molybdenum trioxide (MoO3) in R-3c by HSE06 (remark: doubtful: it includes the strain energy of another functional's geometry) => ΔH_f -1.73 eV per atom [experimental value: MoO3 (Pnma): formation enthalpy = -176.5 kcal/mol, or -1.913 eV/atom (291 K)]
Ti3C2Ga in P63/mmc by mBEEF (remark: doubtful: it includes the strain energy of another functional's geometry) => ΔH_f -0.90 eV per atom
W2Mo2Se5Te3 in P3m1 by rVV10 => ΔH_f -0.33 eV per atom
Sc3HfAl2C2 in P3m1 by HSE06 (remark: doubtful: it includes the strain energy of another functional's geometry) => ΔH_f -0.63 eV per atom
copper tantalum nitride (CuTaN2) in I41/amd by HSE06 => ΔH_f -0.55 eV per atom
InAl4P2Sb3 in Cm by r2SCAN => ΔH_f -0.38 eV per atom
Sn6S5Se in P-3m1 by WC (remark: doubtful: it includes the strain energy of another functional's geometry) => ΔH_f -0.46 eV per atom
ZrTi2TaN4 in P2/m by r2SCAN+rVV10 (remark: doubtful: it includes the strain energy of another functional's geometry) => ΔH_f -1.78 eV per atom
Ti2Al3 in Fdd2 by SOGGA (remark: doubtful: it includes the strain energy of another functional's geometry) => ΔH_f -0.38 eV per atom
Mg2Cd2S3Te in R3m by AM05 => ΔH_f -0.80 eV per atom
KInGe in P-6m2 by HSE06 (remark: doubtful: it includes the strain energy of another functional's geometry) => ΔH_f -0.15 eV per atom
SrCa3Mg2Se6 in C2 by r2SCAN => ΔH_f -2.00 eV per atom